Computed values

HfZr2Ti5N8 in R3m, O substituting for N (site 6 of 8), 12.5% O
functional: HISS
DOS near EF (about ±0.4 eV): 0.299 states/eV per atom

In2S3 in P21/m, (010) face, 13.6 Å thick layer
functional: PBEsol
VBM depth below vacuum: 5.90 eV

Cr3CAs in Cmcm, (110) face, 11.2 Å thick layer
functional: PBEsol
remark: not the ground state; doubtful
calculated electronic band gap: 0.00 eV

Pd3In in Pm-3m, Fe substituting for In, 1 in 8
functional: PBEsol
DOS near EF (about ±0.4 eV): 0.761 states/eV per atom
spin polarization ratio near the Fermi energy: -0.94 %
total magnetic moment per cell: 4.309 Bohr magnetons
maximum atom-resolved spin moment: 3.346 Bohr magnetons